formula; space group; method; result
O6Si2Sn; C2/c, #15; r2SCAN meta-GGA; "density 4.12 g/cm³; energy above competing phases 52 meV/atom; cohesive energy 5.88 eV/atom"
ErNbOsRu; F-43m, #216; r2SCAN meta-GGA; "density 13.38 g/cm³; energy above competing phases 56 meV/atom; states at Fermi level 0.16 per eV per atom"
CuReSc2; Fm-3m, #225; r2SCAN meta-GGA; "density 8.38 g/cm³; cohesive energy 4.98 eV/atom; states at Fermi level 0.441 per eV per atom"
Cs2InSb2; Cmcm, #63; r2SCAN+rVV10; "density 4.64 g/cm³; energy above competing phases 24 meV/atom; cohesive energy 2.51 eV/atom"